{"formula": "V_O filled by two H in amorphous In-Ga-Zn-O, In:Ga:Zn = 5:1:3", "case": "6 sampled sites that can trap electrons, Fermi level at the conduction band minimum", "xc": "r2SCAN", "remark": "a learned potential made the glass; not checked against measurements", "sites stable in the +2 charge state, as a share of all sites [%]": 100}
{"formula": "67° asymmetrical (-4 7 -1)//(1 -6 13) boundary in C11b-structured WSi2", "xc": "r2SCAN", "largest void radius, taken to atomic centers with no atomic radius subtracted [Å]": 2.12}
{"formula": "Zr-alloyed CaTiO3 perovskite with 2 Zr on the Ti sublattice per 8 formula units", "case": "one quasi-random cell, stress-free, space group P21, pseudocubic axes a ≤ b ≤ c, single domain at 0 K and fixed strain", "xc": "LDA", "remark": "the same calculation in r2SCAN+rVV10 missed its lab check; functionals give different space groups; r2SCAN+rVV10 overestimates undoped CaTiO3's permittivity", "average static permittivity ⟨εs⟩": 134, "εs along a": 212, "static permittivity in the b direction": 72.8, "static permittivity parallel to the c axis": 116}
{"formula": "the gas-phase ion-pair formation e⁻ + MoCp(allyl)(CO)2 → Mo(allyl)(CO)2⁺ + Cp⁻ + e⁻", "xc": "B2GP-PLYP-D3(BJ)//ωB97X-D3(BJ)", "remark": "not checked against measurements", "reaction threshold energy from thermochemistry at 0 K [eV]": 10.06}
{"formula": "monoclinic hafnium dioxide", "case": "potassium interstitial, in the lowest form on its migration path", "xc": "r2SCAN", "remark": "a rival form or path lies close; not checked against measurements", "relaxation volume in charge state +1 with the Fermi level at the valence band maximum [Å³]": 14.7, "defect relaxation volume in charge state +1 at EF = E_CBM [Å³]": 15.5}
{"formula": "CH3NH2 on Ru(10-11)", "xc": "r²SCAN+rVV10//rev-vdW-DF2", "remark": "the same calculation in rev-vdW-DF2 missed its lab check on binding energies", "Gibbs adsorption energy within the harmonic approximation at 200 °C and 10 Pa [eV]": -0.33, "Gibbs adsorption energy within the harmonic approximation at 300 °C and 10 Pa [eV]": -0.09, "Gibbs adsorption energy within the harmonic approximation at 400 °C and 10 Pa [eV]": 0.15}
{"formula": "Si(001)-(2×1)-H surface", "case": "reaction Si2H6(g) + H* → Si2H5* + H2(g) (exchange with a surface group; the molecule's Si atom gives one of its own H atoms to the leaving group, and takes the surface's) at a surface Si atom, 2.36 nm² cell", "xc": "rev-vdW-DF2//r²SCAN+rVV10", "remark": "not checked against measurements", "ΔE‡ (from the adsorbed state) [eV]": 2.08, "ETS relative to separated reactants [eV]": 1.73, "reverse barrier from the adsorbed products [eV]": 2.14, "energetic span δE, max(Ej − Ei) with state j after state i, desorption included [eV]": 2.08}
{"formula": "alpha-aluminium oxide", "sg": "R-3c", "case": "phosphorus substitutional on aluminum, charge 0, atom: P with 3 O at 1.73 Å, part of the defect", "xc": "PBEsol ΔSCF on r²SCAN geometries", "remark": "such values missed their lab check, which had only other elements", "ΔEB(P 2p) relative to P_Al (q = +2) [eV]": -3.62}
{"formula": "P21/c HfO2 co-doped with 12.5% Al and 6.25% Ge on the cation sublattice, charge-compensated by vacancies on 3.12% of O sites", "case": "stress-free, one quasi-random Hf26Al4Ge2O62 cell", "xc": "r2SCAN", "remark": "not checked against measurements; the polar phase is strongly distorted", "ΔE relative to the polar Pca2_1 phase [meV per formula unit]": -80.4}
{"formula": "gaseous SF5Br", "case": "name: bromopentafluorosulfur", "xc": "ωB97M-V without VV10//ωB97X-D3(BJ)", "net dipole moment [D]": 0.86}
{"formula": "third transition state in the aqueous cleavage of the Si-H bond of SiH2(GeH3)-H (a cluster model of SiGe) by OH⁻", "case": "3 further explicit waters, etchant at 1 mol/L, associative path; at this point: H transfer", "xc": "ωB97M-V/SMD//B3LYP-D4", "IAO charge on the central Si atom [e]": 0.91, "q_IAO(leaving H) [e]": -0.41}
{"formula": "wurtzite GaN with 33.3% In on the cation sublattice", "case": "(0001) film at 0% biaxial strain, one quasi-random Ga32In16N48 cell, single domain", "xc": "LDA", "remark": "not checked against measurements", "second-order elastic constant C11 [GPa]": 306, "second-order elastic constant C12 [GPa]": 129, "second-order elastic constant C13 [GPa]": 102, "second-order elastic constant C33 [GPa]": 335, "second-order elastic constant C44 [GPa]": 76}
{"formula": "amorphous InGaZnO4 of low density (5.24 g/cm³)", "case": "O atom (neighbours Zn at 1.88 Å (which has 3 O), Zn at 1.89 Å (4 O), Zn at 2.08 Å (4 O), In at 2.17 Å (5 O)), defect-free, quenched sample 1", "xc": "HSE06 ΔSCF on r²SCAN geometries", "remark": "not checked against measurements; a learned potential made the glass", "O 1s core-level binding energy shift relative to the O average in the defect-free film [eV]": 0.37}
{"formula": "antipolar o-HfO2 (Pbca) doped with 12.5 cat.% Sc and with F on 6.25% of the anion sites", "case": "stress-free, one quasi-random Hf28Sc4O60F4 cell", "xc": "HSE06 on r²SCAN+rVV10 geometries", "remark": "not checked against measurements", "highest occupied electronic level measured from that of the polar Pca2_1 structure, with energies lined up at the anions [eV]": -0.10, "conduction band edge relative to that of the polar Pca21 phase, with levels aligned at the anions [eV]": -0.15}
{"formula": "amorphous indium zinc oxide with an atomic In:Zn ratio of 1:3", "case": "O atom (bonded to 1 In and 3 Zn at 1.95 to 2.15 Å), defect-free, quenched sample 2", "xc": "r²SCAN with semicore states", "remark": "such values missed their lab check; a learned potential made the glass", "¹⁷O QCC (C_Q) [MHz]": 2.87}
{"formula": "AlCl2⁻ + GeH3 channel of dissociative attachment to Al(GeH3)Cl2 in the gas phase", "xc": "ωB97M-V//ωB97X-D3(BJ)", "remark": "not checked against measurements", "reaction threshold energy from thermochemistry at 0 K [eV]": 0.54}
{"formula": "cubic Li2AuSb", "sg": "F-43m", "case": "r2SCAN structure", "xc": "HSE06 + Boltzmann transport with a constant relaxation time", "remark": "the same calculation in r2SCAN missed its lab check on Hall coefficients for a constant mean free path; its Fermi surface is small, so slight doping could change this greatly; the lattice has imaginary phonons at 295 K in one or more functionals", "initial slope dρ_H/dB of the ordinary Hall resistivity at 295 K (negative if electron-like) [×10⁻¹⁰ m³/C]": 5.80}
{"formula": "P-4m2 Si3Ge doped with 1.5×10²¹ cm⁻³ B (12.5% of the Ge sites)", "case": "ordered alloy, periodic array of neutral dopants, at the undoped r2SCAN lattice, no spin-orbit coupling", "xc": "TASK on r²SCAN geometries", "remark": "the same calculation in HSE06 missed its lab check", "hole optical effective mass along c from the rigid bands of the pristine host at equal carrier density [m₀]": 0.344, "optical (conductivity) effective mass of holes normal to the c axis (undoped host, RBA, same carrier density) [m₀]": 0.343}
{"formula": "gas-phase dissociation Mo(MeCp)2⁺ → Mo(MeCp) + MeCp⁺", "xc": "ωB97M-V//ωB97X-D3(BJ)", "remark": "not checked against measurements; a ground state's spin is unsure", "reaction energy for dissociation at 0 K [eV]": 7.79}
{"formula": "NH2NH(ads) → NH2N(ads) + H(ads) on the Mo(111) surface", "xc": "rev-vdW-DF2", "remark": "not checked against measurements", "energy change of the surface reaction, each species adsorbed on its own [eV]": -0.33}
{"formula": "Al(CH3)3Cl adsorbate on Al3Ti(110), Al-terminated", "xc": "RPBE//rev-vdW-DF2", "remark": "the same calculation in rev-vdW-DF2 missed its lab check", "energy of formation from Al(s), CH4(g), HCl(g) and H2(g) [eV]": 0.96}
{"formula": "surface reaction MoO2(NH)Cl2(ads) → MoO2(NH)Cl(ads) + Cl(ads) on the Mo/N-terminated (001) plane of β-Mo2N", "xc": "rev-vdW-DF2", "transition-state Mo–Cl bond length for the bond being broken [Å]": 3.34, "ν_imag of the transition state (magnitude, slab frozen) [cm^-1]": 71, "net adsorbate charge at the transition state from Bader analysis [e]": -1.90, "ΔE_ZPE‡ for the forward reaction [eV]": -0.02}
{"formula": "gas-phase DEA channel PH2(CF3) + e⁻ → PH2 + CF3⁻", "xc": "B2GP-PLYP-D3(BJ)//ωB97X-D3(BJ)", "remark": "not checked against measurements", "reaction threshold energy from thermochemistry at 0 K [eV]": 1.31}
{"formula": "clean (110)-oriented tungsten surface", "case": "one impact of a neutral 25 eV Ar atom, incident along the normal, aimed at a point 0.1 Å from the highest W atom, on a line that passes 0.10 Å from W at the top and 1.48 Å from W 2.1 Å below the top, slab at 0 K, depths below the host's highest atom, negative above it", "xc": "r²SCAN molecular dynamics", "remark": "one trajectory, not a mean", "projectile depth after 39.4 fs [Å]": -1.90, "projectile depth after 48 fs [Å]": -2.55, "projectile depth after 56.4 fs [Å]": -3.19, "projectile depth after 64.7 fs [Å]": -3.83}